Calculated properties

Task: estimate the r2SCAN on HSE06 geometries result for a magnesium–fluorine defect pair (MgHf–FO) in ferroelectric orthorhombic hafnia (charge 0, spin 1/2, on the O site with 3 Hf at a mean 2.10 Å, about C1 symmetry, nucleus: Mg with 6 O at 2.08 to 2.30 Å and 1 F at 2.33 Å, part of the defect, 2.1 Å from the atom with the most spin) (remark: this charge is never the stable one; the electron may be partly the host's own; the isotropic part lacks core polarization).
Answer: isotropic part of the ²⁵Mg hyperfine tensor 2.82 MHz and b(²⁵Mg) = (A∥ − a)/2 -0.17 MHz

Task: estimate the HSE06 result for a lithium–boron defect pair (LiMg–BMg) in magnesium oxide (charge +1, spin 1/2, about Cs symmetry, nucleus: Mg with 6 O at 2.04 to 2.14 Å, 2.14 Å from the atom with the most spin, mean of 2 alike) (remark: HSE06, which gave the structure, may spread the hole too far; the isotropic part lacks core polarization).
Answer: isotropic part of the ²⁵Mg hyperfine tensor 2.21 MHz and b(²⁵Mg) = (A∥ − a)/2 -0.23 MHz